1. RuSi in Pnma, #62: HSE06 hybrid DFT (remark: doubtful: it includes the strain energy of another functional's geometry) energy relative to the CsCl-type phase 115.6 meV/atom
2. NiAl in Pmmn, #59: HSE06 hybrid DFT (remark: doubtful: it includes the strain energy of another functional's geometry) energy relative to the CsCl-type phase 68.32 meV/atom
3. CsBr in R3m: SCAN+rVV10 energy relative to the CsCl-type phase 51.18 meV/atom